First-principles data

At the r2SCAN+U and HSE06 level, FeAlTiO5 [Cmc2_1, no. 36] shows a strongest infrared line of 493 cm-1, a strongest infrared line's intensity of 2761 km/mol, a total infrared intensity of 9239 km/mol and a highest polar longitudinal frequency of 894 cm-1. At the r2SCAN+rVV10 and r2SCAN level, cubic Ca3PCl3 shows a strongest infrared line of 205 cm-1, a strongest infrared line's intensity of 1424 km/mol, a total infrared intensity of 2531 km/mol and a highest polar longitudinal frequency of 351 cm-1.